Simulation summary

BEEF-vdW predicts that Y2PdCd [P4/mmm] has a formation energy of -0.60 eV/atom.
r2SCAN gives rhombohedral GaAl3NAs3 [No. 160] a formation energy of -0.42 eV/atom.
N12 gives monoclinic HfZr2GeO8 [No. 10] a formation energy of -2.95 eV/atom.
OFR2 gives MgSnPSb [I212121] (remark: doubtful: it includes the strain energy of another functional's geometry) a formation energy of -0.22 eV/atom.
rVV10 predicts that tetragonal In2CdF4 [No. 139] has a formation energy of -2.09 eV/atom.
r2SCAN predicts that tetragonal Hf3Zn2In [No. 123] has a formation energy of -0.20 eV/atom.
When HgF2 (Fm-3m) is measured, the formation enthalpy is -405 kJ/mol, or -1.4 eV/atom (298 K). SevenNet-l3i5 (machine-learned potential) predicts that fluorite-type mercury(II) fluoride has a formation energy of -1.46 eV/atom.
r²SCAN+rVV10 gives monoclinic MoWOF8 [No. 8] (remark: doubtful: the cells may be in different spin or electronic states, so their differences needn't come from the stated change) a formation energy of -2.68 eV/atom.
PBEsol predicts that tetragonal NbRh4Al5 [No. 123] has a formation energy of -0.93 eV/atom.
LDA predicts that SrNiAgZn [R3m] has a formation energy of -0.17 eV/atom.
PBEsol predicts that tetragonal Cu2CaSiSe4 [No. 121] has a formation energy of -0.66 eV/atom.
MACE-MPA-0 (machine-learned potential) predicts that monoclinic Ga4SnO8 [No. 12] has a formation energy of -1.97 eV/atom.
MACE-MPA-0 (machine-learned potential) gives rhombohedral Ba2AuAl2 [No. 166] a formation energy of -0.37 eV/atom.
r2SCAN gives rhombohedral ordered PbHgSe0.5Te1.5 [No. 166] a formation energy of -0.26 eV/atom.
LDA predicts that PdRhIn2 [Fm-3m] has a formation energy of -0.48 eV/atom.
r2SCAN predicts that In4Sn2SeS [I-4] has a formation energy of -0.31 eV/atom.
PBEsol predicts that rhombohedral ordered In1.25Al0.75NSb [No. 160] has a formation energy of -0.02 eV/atom.
HSE06 gives tetragonal GeBiO2I [No. 107] a formation energy of -0.96 eV/atom.
AM05 predicts that La2CuGe [Fm-3m] has a formation energy of -0.41 eV/atom.
r²SCAN+D3(BJ) predicts that cubic YMgAl4 [No. 216] has a formation energy of -0.27 eV/atom.
HSE06+D3(BJ) gives monoclinic ZrNbSe2Te2 [No. 10] a formation energy of -0.98 eV/atom.
optB88-vdW predicts that monoclinic RuPt5Al6 [No. 12] (remark: doubtful: it includes the strain energy of another functional's geometry) has a formation energy of -0.92 eV/atom.
r2SCAN gives cubic ScAuZn2 [No. 225] a formation energy of -0.49 eV/atom.
PBEsol gives Zr3Pt2RuZn3 [P-62m] a formation energy of -0.67 eV/atom.
SevenNet-l3i5+D3(BJ) (machine-learned potential) predicts that cubic CaTiF6 (calcium fluorotitanate) [No. 225] has a formation energy of -3.68 eV/atom.
PET-OMat-S (machine-learned potential) predicts that tetragonal Nb2Ga [No. 139] has a formation energy of -0.21 eV/atom.
r²SCAN+D3(BJ) predicts that monoclinic PtNiO4 [No. 12] has a formation energy of -0.70 eV/atom.
PBEsol predicts that orthorhombic ordered Cd0.25Zn0.75Te [No. 38] has a formation energy of -0.38 eV/atom.
optB88-vdW gives tetragonal MgZr2Rh3 [No. 123] (remark: doubtful: it includes the strain energy of another functional's geometry) a formation energy of -0.81 eV/atom.
r²SCAN+D4 gives rhombohedral ordered In0.4Ga0.6P0.8As0.2 [No. 160] (remark: doubtful: it includes the strain energy of another functional's geometry) a formation energy of -0.39 eV/atom.
r2SCAN predicts that monoclinic MgZn5CdO7 [No. 8] has a formation energy of -1.72 eV/atom.
MACE-MPA-0 (machine-learned potential) gives monoclinic KBi2NbO6 [No. 12] a formation energy of -1.98 eV/atom.